Calculated properties

| compound | symmetry | method | result |
|---|---|---|---|
| Zn3TeS2 | Cc | the study of doping limits (r2SCAN+rVV10, against HSE06's band edges) | E_CBM − E_pin for n-type doping 0.26 eV; E_pin(p-type) − E_VBM -0.34 eV |
| CuP2 | P21/c | the study of doping limits (r2SCAN, against HSE06's band edges) | E_CBM − E_pin for n-type doping 0.167 eV; E_pin(p-type) − E_VBM -0.81 eV |
| Be2GeSiN4 | I-4 | the study of doping limits (r2SCAN, against HSE06's band edges) | E_CBM − E_pin for n-type doping 1.28 eV; E_pin(p-type) − E_VBM 1.38 eV |
| Cs2LiSbCl6 | Fm-3m | the study of doping limits (r2SCAN+rVV10, against HSE06's band edges) | E_CBM − E_pin for n-type doping 2.17 eV |
| pyrite-type MgSe2 | Pa-3 | the study of doping limits (r2SCAN, against HSE06's band edges) | E_CBM − E_pin for n-type doping 0.84 eV; E_pin(p-type) − E_VBM -0.09 eV |
| Cu2CdGeTe2Se2 | Fmm2 | the study of doping limits (r2SCAN+rVV10, against HSE06's band edges) | E_CBM − E_pin for n-type doping 0.19 eV; E_pin(p-type) − E_VBM -0.15 eV; lower of the n-type and p-type doping limits -0.15 eV |
| Zn2InSbO6 | R3 | the study of doping limits (r2SCAN, against HSE06's band edges) | E_CBM − E_pin for n-type doping -0.32 eV; E_pin(p-type) − E_VBM 1.98 eV |
| defect chalcopyrite ZnGa2S4 | I-4 | the study of doping limits (r2SCAN+rVV10, against HSE06's band edges) | E_CBM − E_pin for n-type doping 0.82 eV; E_pin(p-type) − E_VBM 1.11 eV |
| chalcopyrite AgGaSe2 | I-42d | the study of doping limits (r2SCAN+rVV10, against HSE06's band edges) | E_CBM − E_pin for n-type doping 0.42 eV; E_pin(p-type) − E_VBM -0.23 eV |
| HfGeTe3 | Pnma | the study of doping limits (r2SCAN+rVV10, against HSE06's band edges) | E_CBM − E_pin for n-type doping 0.00 eV; E_pin(p-type) − E_VBM -0.43 eV |
| Cu2CdSnSe3S | Cm | the study of doping limits (r2SCAN, against HSE06's band edges) | E_CBM − E_pin for n-type doping 0.05 eV; E_pin(p-type) − E_VBM 0.13 eV; larger of the doping-limit offsets EC − E_lim(n) and E_lim(p) − EV 0.13 eV |
| orthorhombic CaZrO3 | - | the study of doping limits (r2SCAN, against HSE06's band edges) | E_CBM − E_pin for n-type doping 0.23 eV; E_pin(p-type) − E_VBM 1.75 eV |
| KAc5Se8 | I-4 | the study of doping limits (r2SCAN+rVV10, against HSE06's band edges) | E_CBM − E_pin for n-type doping -0.35 eV; E_pin(p-type) − E_VBM 0.97 eV |